Computed values

Compound; Space group; System; Method; Remark; Result
CaFe2O4-type magnesium aluminate; -; H(i) defect; HSE06; -; "E(-/+) - E_VBM 4.68 eV; E_CBM - E(-/+) 2.46 eV"
ordered Sc0.25Al0.75N; Cm; V(Sc) defect; r2SCAN with HSE06 band edges; further charges may be stable; "E(2+/3+) - E_VBM 1.33 eV; E_CBM - E(2+/3+) 3.70 eV; E(0/2+) - E_VBM 1.54 eV; E_CBM - E(0/2+) 3.48 eV; E(-/0) - E_VBM 2.23 eV; E_CBM - E(-/0) 2.80 eV"
ordered Cd0.125Zn0.875Se; F-43m; Se(Cd) defect; r2SCAN with HSE06 band edges; further charges may be stable; "E(+/2+) - E_VBM 0.34 eV; E_CBM - E(+/2+) 1.88 eV; E(0/+) - E_VBM 0.76 eV; E_CBM - E(0/+) 1.46 eV; E(2-/0) - E_VBM 1.84 eV; E_CBM - E(2-/0) 0.37 eV"
strontium aluminum fluoride (SrAlF5); P21/c; F(i) defect; HSE06; -; "E(0/+) - E_VBM 0.40 eV; E_CBM - E(0/+) 9.42 eV; E(-/0) - E_VBM 2.93 eV; E_CBM - E(-/0) 6.89 eV"
antimony phosphate (SbPO4); P21/m; N(O) defect, site multiplicity 2, Wyckoff letter e, coordinates 0.83 0.25 0.33; HSE06; -; "E(0/+) - E_VBM 0.14 eV; E_CBM - E(0/+) 5.32 eV; E(-/0) - E_VBM 1.47 eV; E_CBM - E(-/0) 3.99 eV"
GaZnAgS3; Cm; V(S) defect, on the 2a site, fractional coordinates 0.5, 0, 0.7; HSE06; further charges may be stable; "E(0/2+) - E_VBM 0.45 eV; E_CBM - E(0/2+) 1.48 eV"
α-strontium cyanamide; -; H(i) defect; r2SCAN with HSE06 band edges; -; "E(-/+) - E_VBM 2.69 eV; E_CBM - E(-/+) 2.15 eV"
W2MoSe2S4; P-6m2; Mn on W's site; r2SCAN+rVV10 with HSE06 band edges; -; "E(0/+) - E_VBM 0.11 eV; E_CBM - E(0/+) 1.36 eV; E(-/0) - E_VBM 0.92 eV; E_CBM - E(-/0) 0.55 eV"
TaInSr2O6; P21/c; Ti(Ta) defect; r2SCAN with HSE06 band edges; further charges may be stable; "E(-/0) - E_VBM 1.18 eV; E_CBM - E(-/0) 4.66 eV; E(2-/-) - E_VBM 5.48 eV; E_CBM - E(2-/-) 0.36 eV"
β-gallium oxide; C2/m; (Zr(Ga) + Fe(Ga)) complex; r2SCAN; -; E(0/+) - E_VBM 2.59 eV
CdMg5S6; C2/m; Gd(Cd) defect; r2SCAN with HSE06 band edges; "further charges may be stable; 4f levels left out"; "E(0/+) - E_VBM 3.05 eV; E_CBM - E(0/+) 0.02 eV"
Be2Si2AsP3; C2; Nb(Si) defect; HSE06; -; "E(0/+) - E_VBM 0.47 eV; E_CBM - E(0/+) 1.21 eV; E(-/0) - E_VBM 1.39 eV; E_CBM - E(-/0) 0.29 eV"
Pr4Na5Si4O16F; I-4; V(O) defect, 8g site at (0.2, 0.77, 0.05); r2SCAN with HSE06 band edges; "further charges may be stable; 4f levels left out"; "E(0/2+) - E_VBM 3.70 eV; E_CBM - E(0/2+) 2.54 eV"
ordered Hg0.5Zn0.5S; Cm; H(i) defect; DD-RSH-CAM; -; "E(0/+) - E_VBM 1.91 eV; E_CBM - E(0/+) 0.00 eV"
AgCaP; P-62m; P(i) defect; r2SCAN with HSE06 band edges; further charges may be stable; "E(-/0) - E_VBM 0.02 eV; E_CBM - E(-/0) 0.13 eV"
wurtzite-derived beryllium silicon nitride; -; Si(Be) defect; r2SCAN with HSE06 band edges; further charges may be stable; "E(0/2+) - E_VBM 4.76 eV; E_CBM - E(0/2+) 1.74 eV"
HfNa2Si2O7; P-1; Al(Si) defect, Wyckoff position 2i (0.27, 0.85, 0.85); HSE06; -; "E(-/0) - E_VBM 0.99 eV; E_CBM - E(-/0) 5.49 eV"
Ti2HfCaO7; P-1; Ti(Hf) defect, Wyckoff position 2i (0.5, 0.76, 0.97); r2SCAN with HSE06 band edges; further charges may be stable; "E(0/4+) - E_VBM 1.08 eV; E_CBM - E(0/4+) 3.55 eV"
MoMg3N4; Pmn21; Mo(N) defect, on the 2a site, fractional coordinates 0, 0.83, 0.14; HSE06; further charges may be stable; "E(2-/-) - E_VBM 3.98 eV; E_CBM - E(2-/-) 0.28 eV"
gallium arsenide (GaAs); -; (Ga(As) + B(Ga)) complex; HSE06; "B_Ga–Ga_As(-2) can rearrange into a lower defect; B_Ga–Ga_As can rearrange into a lower defect"; "E(2-/-) - E_VBM 0.78 eV; E_CBM - E(2-/-) 0.57 eV"
dysprosium oxyfluoride (DyOF); R-3m; Mg(Dy) defect; r2SCAN with HSE06 band edges; "further charges may be stable; 4f levels left out"; "E(-/0) - E_VBM 1.62 eV; E_CBM - E(-/0) 5.04 eV"
rubidium lanthanum tungstate (RbLaW2O8); C2/m; V(La) defect; HSE06; further charges may be stable; "E(+/3+) - E_VBM 0.70 eV; E_CBM - E(+/3+) 4.49 eV; E(3-/+) - E_VBM 1.81 eV; E_CBM - E(3-/+) 3.39 eV"
wurtzite-kesterite copper zinc silicon sulfide; -; Zn(Cu) defect, on the 2a site, fractional coordinates 0.25, 0.33, 0.75; HSE06; -; "E(-/+) - E_VBM 2.60 eV; E_CBM - E(-/+) 0.45 eV"
CdS; P63mc; S on Cd's site, site 2b at 1/3 2/3 0.25; HSE06; -; "E(2-/-) - E_VBM 2.01 eV; E_CBM - E(2-/-) 0.18 eV"